{"formula": "Ba2SrY2Cu2PtO10", "sg": "C2/m", "xc": "r2SCAN+U", "free path beyond which half of the heat is carried at 300 K by the Boltzmann equation in r2SCAN+U [nm]": 23.7, "share of the heat-carrying phonons' scattering that is by four-phonon collisions at 300 K by the Boltzmann equation in r2SCAN+U [%]": 7.4, "share of the lattice thermal conductivity in r2SCAN+U at 300 K that is left in grains of 50 nm [%]": 65.1}
{"formula": "triclinic Sr₃Ca₃Ru₄O₁₄", "sg": "P1", "xc": "r²SCAN", "remark": "the magnetic order is undecided", "net moment [μB per atom]": 0.3}